With r2SCAN+rVV10, we obtain for CsS2V (C2/c) a vibrational Helmholtz free energy at 50 K of 37 meV per atom, a vibrational Helmholtz free energy at 100 K of 31 meV per atom, a vibrational Helmholtz free energy at 200 K of 9 meV per atom, a vibrational Helmholtz free energy at 298 K of -22 meV per atom, a vibrational Helmholtz free energy at 600 K of -160 meV per atom and a vibrational Helmholtz free energy at 1000 K of -402 meV per atom. Calculations on Ba2CuOsO6 (I4/mmm) with DFT-r2SCAN yield a vibrational Helmholtz free energy at 50 K of 49 meV per atom, a vibrational Helmholtz free energy at 100 K of 47 meV per atom, a vibrational Helmholtz free energy at 200 K of 33 meV per atom, a vibrational Helmholtz free energy at 298 K of 10 meV per atom, a vibrational Helmholtz free energy at 600 K of -98 meV per atom and a vibrational Helmholtz free energy at 1000 K of -300 meV per atom. Calculations on LiO3RbZn2 (P42/mnm) with DFT-r2SCAN yield a vibrational Helmholtz free energy at 50 K of 56 meV per atom, a vibrational Helmholtz free energy at 100 K of 54 meV per atom, a vibrational Helmholtz free energy at 200 K of 42 meV per atom, a vibrational Helmholtz free energy at 298 K of 21 meV per atom, a vibrational Helmholtz free energy at 600 K of -78 meV per atom and a vibrational Helmholtz free energy at 1000 K of -268 meV per atom. Calculations on FeGa12Y4 (Im-3m) with DFT-r2SCAN yield a vibrational Helmholtz free energy at 50 K of 26 meV per atom, a vibrational Helmholtz free energy at 100 K of 22 meV per atom, a vibrational Helmholtz free energy at 200 K of 1 meV per atom, a vibrational Helmholtz free energy at 298 K of -32 meV per atom, a vibrational Helmholtz free energy at 600 K of -174 meV per atom and a vibrational Helmholtz free energy at 1000 K of -424 meV per atom.